Simulation summary

Within r2SCAN meta-GGA, CuCrSe<sub>4</sub> [#14] is found to have a Cu 3d partial density of states at the Fermi level per eV per Cu atom of 0.15, a Cr 3d partial density of states at the Fermi level per eV per Cr atom of 0.42 and a Se 4p partial density of states at the Fermi level per eV per Se atom of 0.21.